At the r²SCAN+rVV10 level, CrSn3P4 (P21) shows an E_f of -0.14 eV/atom.